Simulation summary

InCuSb in F-43m by DFT-PBEsol (remark: without LO-TO splitting) -> ω_max(Γ) 127 cm-1
Mg₂Cd₃S₃Se₂ in Imm2, orthorhombic, -0.5% [001] uniaxial strain by hybrid DFT (HSE06) -> cell length a 4.189 Å, b 4.196 Å, c-axis length 29.17 Å, ρ 4.146 g/cm3, mean nearest-neighbour distance 2.529 Å, smallest first-neighbour distance of cadmium 2.554 Å
Tl₂GeSe₃ in P1̄, triclinic, under biaxial strain of +0.75% in the (001) plane by DFT-PBEsol -> volume per atom 28 A^3/atom
Hf₃TiSe₅Te₃ in P3m1, trigonal, +0.8% [11̄00] uniaxial strain by r2SCAN+D3(BJ) -> cell length a 3.787 Å, c-axis length 25.58 Å, ρ 7.145 g/cm3, mean nearest-neighbour distance 2.705 Å, smallest first-neighbour distance of tellurium 2.807 Å, longest Te–X distance (X = first-shell neighbor) 2.851 Å